HSE06 on r2SCAN geometries predicts that an O atom (bonded to 2 In and 2 Ga at 1.88 to 2.55 Å) in amorphous InGaZnO4 (cooled at 270 K/ps) (defect-free, quenched sample 3) (remark: such values missed their lab check; a learned potential made the glass) has a nuclear quadrupole coupling constant C_Q of ¹⁷O of 3.43 MHz.